DFT results

| crystal | case | functional | remark | energy relative to the polar Pca21 film [meV per formula unit] |
|---|---|---|---|---|
| monoclinic HfO2, space group P21/c | coherent with the (111) plane of the polar phase at -1% biaxial strain, in its own most stable orientation | DFT (r2SCAN) | not checked against measurements; the monoclinic phase is strongly distorted | 10.8 |
| monoclinic (P21/c) HfO2 with Si on 6.25% of the cation sites | clamped to the polar phase's (111) plane at -2% biaxial strain, in its own lowest orientation, one quasi-random Hf30Si2O64 cell | HSE06 on r²SCAN+rVV10 geometries | not checked against measurements; the monoclinic phase is strongly distorted | -63.5 |
| orthorhombic antipolar ZrO2 (space group No. 61, Pbca) containing strontium on 3.12% of its cation sites and charge-balancing oxygen vacancies on 1.56% of its O sites | εxx = εyy = -2% referred to the polar phase's (111) plane, this phase's own lowest-energy orientation, one SQS realization, Zr31SrO63 | HSE06 on r²SCAN+rVV10 geometries | not checked against measurements | -16.5 |
| Sc-doped polar orthorhombic Hf0.5Zr0.5O2 (Pca2₁) with Sc on 6.25% of cation sites and charge-compensating vacancies on 1.56% of O sites | εxx = εyy = 0% referred to the polar phase's (001) plane, this phase's own lowest-energy orientation, one SQS realization, Hf15Zr15Sc2O63 | HSE06 on r²SCAN+rVV10 geometries | not checked against measurements | 0.0 |
| t-Hf0.5Zr0.5O2:Mg (P42/nmc) with 3.12% Mg on the cation sublattice and 1.56% charge-compensating V_O on the O sublattice | εxx = εyy = -3% referred to the polar phase's (001) plane, this phase's own lowest-energy orientation, one SQS realization, Zr16Hf15MgO63 | DFT (PBEsol) | the same calculation in r2SCAN+rVV10 missed its lab check | 2.6 |
| Hf0.5Zr0.5O2 in the antipolar Pbca structure with a cation-site Ce doping level of 6.25% | εxx = εyy = -1% referred to the polar phase's (111) plane, this phase's own lowest-energy orientation, one SQS realization, Hf15Zr15Ce2O64 | HSE06 on r²SCAN+rVV10 geometries | not checked against measurements | -7.7 |
| orthorhombic Pbcn Hf0.5Zr0.5O2 | εxx = εyy = 0% referred to the polar phase's (001) plane, this phase's own lowest-energy orientation, one SQS realization, Hf16Zr16O64 | HSE06 on r²SCAN+rVV10 geometries | not checked against measurements | 32.9 |
| orthorhombic antipolar HfO2 (space group No. 61, Pbca) containing barium on 3.12% of its cation sites and charge-balancing oxygen vacancies on 1.56% of its O sites | εxx = εyy = -1% referred to the polar phase's (111) plane, this phase's own lowest-energy orientation, one SQS realization, Hf31BaO63 | r²SCAN+rVV10 | not checked against measurements | -25.3 |
| t-ZrO2:Ca (P42/nmc) with 3.12% Ca on the cation sublattice and 1.56% charge-compensating V_O on the O sublattice | εxx = εyy = +3% referred to the polar phase's (111) plane, this phase's own lowest-energy orientation, one SQS realization, Zr31CaO63 | HSE06 on r²SCAN+rVV10 geometries | the same calculation in r2SCAN+rVV10 missed its lab check; the tetragonal cell is distorted, and is tetragonal only on average | -4.3 |
| Hf0.5Zr0.5O2:Ti (Pca2₁, Ti on 6.25% of cation sites) | εxx = εyy = 0% referred to the polar phase's (001) plane, this phase's own lowest-energy orientation, one SQS realization, Hf15Zr15Ti2O64 | DFT (r2SCAN) | not checked against measurements | 0.0 |
| polar orthorhombic (Pca21) Hf0.5Zr0.5O2 with Y on 6.25% of the cation sites and compensating vacancies on 1.56% of the O sites | clamped to the polar phase's (001) plane at -1% biaxial strain, in its own lowest orientation, one quasi-random Hf15Zr15Y2O63 cell | HSE06 on r²SCAN+rVV10 geometries | not checked against measurements | 0.0 |
| monoclinic (P21/c) HfO2 with Mg on 3.12% of the cation sites and compensating vacancies on 1.56% of the O sites | clamped to the polar phase's (001) plane at -3% biaxial strain, in its own lowest orientation, one quasi-random Hf31MgO63 cell | r²SCAN+rVV10 | not checked against measurements | -34.7 |